HSE predicts that HfTeH₂ (R3m) has a theoretical smallest direct gap of 1.343 eV.

r²SCAN gives RbNaTeCl₆ (P312) a theoretical smallest direct gap of 3.441 eV.